DFT results

With PBE, we obtain for L12 Ni3Fe (Pm-3m) (remark: doubtful) an average band velocity magnitude at E_F of 3.441 10⁵ m/s.